Calculations on an isolated pair of neutral Si and Sr atoms (lowest electronic state found, head-on collision, by centre-of-mass energy) with scalar-relativistic LDA (remark: not checked against measurements) yield a classical turning point at 1 eV of 2.039 Å, a classical turning point at 3 eV of 1.855 Å, a classical turning point at 10 eV of 1.585 Å, a classical turning point at 30 eV of 1.322 Å, a classical turning point at 100 eV of 1.029 Å and a classical turning point at 300 eV of 0.747 Å.